Simulation summary

compound; theory; remark; result
CHCHCHCHCCHC* + O* -> CCHCHCHCCHC* + OH* on Ru (101̄1); harmonic transition-state theory on RPBE//rev-vdW-DF2; -; "log10 of the forward rate constant in s⁻¹ (200 °C, per site at unit coverages) 0.2; log10 of the forward rate constant in s⁻¹ (300 °C, per site at unit coverages) 2.5; log10 of the forward rate constant in s⁻¹ (400 °C, per site at unit coverages) 4.1; log10 of the backward rate constant in s⁻¹ (300 °C, per site at unit coverages) 1.5"
the reaction CH2CH(CH)O* → CH2CH(C)O* + H* on Mo(321); harmonic transition-state theory on optB88-vdW//rev-vdW-DF2; the same calculation in rev-vdW-DF2 missed its lab check on barriers; "log10 of the forward rate constant in s⁻¹ (200 °C) 10.5; log10 of the forward rate constant in s⁻¹ (300 °C) 11.0; log10 of the forward rate constant in s⁻¹ (400 °C) 11.4; log10 of the backward rate constant in s⁻¹ (300 °C, per site at unit coverages) 3.9"